Computed values

Ca3Tl3Se2SCl3 in Cm
functional: r2SCAN+rVV10
formation energy: -1.81 eV per atom